formula  space group  system  theory  remark  result
tetragonal (P42/nmc) phase of HfO2 doped with Gd on 6.25% of cation sites, with 1.56% of the O sites vacant for charge compensation  -  ε_xx = ε_yy = +2% referred to the polar phase's (111) plane, this phase's own lowest-energy orientation, one SQS realization, Hf30Gd2O63  LDA  not checked against measurements; the tetragonal cell is distorted, and is tetragonal only on average  ⟨ε_∞⟩ 5.09
Si3Ge in the P-4m2 structure with 3.12% substitution of Ge by P (dopant density 3.8×10²⁰ cm⁻³)  -  ordered alloy supercell, periodic charge-neutral doping, pristine r2SCAN lattice constants, SOC not included  TASK on r2SCAN geometries  not checked against measurements  electron Fermi energy (E_F − E_c) from the unperturbed host band structure at the same carrier concentration 0.347 eV; rigid-band DOS at E_F of the host at the same n-type carrier concentration 2.8e+21 per eV per cm³
polar orthorhombic (Pca21) HfO2  -  in-plane lattice fixed to the polar phase's (101) plane at 0% biaxial strain, most stable orientation of this phase  r²SCAN  not checked against measurements  shortest cell edge in the pseudocubic setting 5.030 Å; second-longest pseudocubic lattice parameter 5.059 Å; longest cell edge in the pseudocubic setting 5.246 Å
titanium phosphide Ti4P3  I-43d  relaxed using the r2SCAN functional  HSE06  -  specific Sharvin conductance, (001) plane 0.454 ×10¹⁵ S/m²; specific Sharvin conductance, (110) plane 0.444 ×10¹⁵ S/m²; specific Sharvin conductance, (111) plane 0.458 ×10¹⁵ S/m²
H/Si0.5Ge0.5(100)-(2×1) at a coverage of one H on each dimer atom  -  etch step (*Si)2(*SiH)Ge(OH) + H2O(g) → (*Si)(*SiH)Ge(OH)2 + *SiH (H2O breaking the Ge-Si back bond), 1.22 nm² slab cell, reaction at the Ge with starting bonds of 1.81 Å to O and 2.40, 2.42 and 2.46 Å to Si, of which the 2.42 Å one is cleaved  rev-vdW-DF2//r2SCAN+rVV10  r2SCAN+rVV10 missed its lab check on barriers; one random arrangement of the alloy  energy barrier from the adsorbed reactants to the transition state 1.70 eV; relative TS energy (separated reactants = 0) 1.24 eV; reverse barrier height 0.94 eV
nonpolar layered hexagonal Al0.67Sc0.33N with its layers held flat and beryllium substituting for 2.08% of the cations and oxygen for 2.08% of the anions  -  zero external stress, random alloy modelled by one Al31Sc16BeN47O SQS  HSE06 on r2SCAN+rVV10 geometries  not checked against measurements  E_VBM − E_VBM(wurtzite), aligned at the anions 1.29 eV; CBM offset from the wurtzite phase with alignment at the anions -0.54 eV
gas-phase Cl⁺ formation via e⁻ + SrCl → Sr + Cl⁺ + 2e⁻  -  -  ωB97M-V//ωB97X-D3(BJ)  not checked against measurements  thermodynamic energy threshold E_thr at 0 K 17.14 eV
solid Ga2(C4H10N2O2)(Me)4 (C4H10N2O2 has SMILES CN([O-])CCN(C)[O-])  -  molecular crystal, space group Pbcn, 4 formula units per primitive cell  rev-vdW-DF2  this method missed its lab check on differences between like compounds; this functional's sublimation energies depend on the pseudopotentials  ΔE_sub (static, no vibrations) 106.3 kJ/mol; sublimation enthalpy at 298 K from the static energy with a −2RT correction 101.4 kJ/mol; cohesive energy of the crystal relative to unrelaxed molecules 109.6 kJ/mol; molecular relaxation energy (gas-phase minimum minus isolated molecule at its crystal geometry) -3.2 kJ/mol